Computed values

A two-dimensional structure of Sn3S5Se (Cm) (number of layers: 1) was studied in PBEsol+D3(BJ) (remark: doubtful), where its mean electron effective mass equals 0.36 m_e. Within DFT-HSE06, a (11-20)-oriented film of ordered InP0.5Sb0.5 (film thickness ~9 Å, {110}-oriented with respect to the parent cubic axes, As in place of the outermost Sb) is found to have an ionization energy of 5.36 eV. Within DFT-PBEsol, a two-dimensional structure of Sb3GaSe2Te4 (Cm) (number of layers: 1) (remark: doubtful) is found to have an electron affinity of 4.55 eV. A (100) slab of ordered Mg0.8Zn0.2S (C2/m) (21.2 Å thick film) was studied in vdW-DF-cx, where its ionization energy equals 4.92 eV. A (001) slab of distrontium cuprate (Immm) (6.3 Å thick film) was studied in DFT-PBE, where its surface energy equals 0.59 J/m2. Within DFT-PBE, a sheet of 2H-MoTe2 (P63/mmc) (1 layer) is found to have a mean electron effective mass of 0.58 m_e. A (11-20) slab of FeCuOSe (P3m1) (3.5 Å thick film) was studied in revPBE (remark: not the ground state), where its theoretical band gap equals 0.00 eV. Ir_Ni in NiSi3P4 (I-42m) (1 of 4 replaced) was studied in DFT-PBEsol, where its lattice constant a equals 5.169 Å, its lattice constant c equals 10.44 Å, its mean distance from the doped site to its 4 nearest neighbours equals 2.238 Å and its change in volume per atom equals 1.104 %.